First-principles data

adsorbed Ir monomer on ML 1T-PtSe₂ by r²SCAN+rVV10 → distance to the nearest Se atom (at the easiest hop's saddle) 2.31 Å, height above the clean surface's outermost atom (at the easiest hop's saddle) 1.55 Å, Bader charge (at the easiest hop's saddle) -0.05 e, magnitude of its Hirshfeld spin moment (at the easiest hop's saddle) 0.51 μB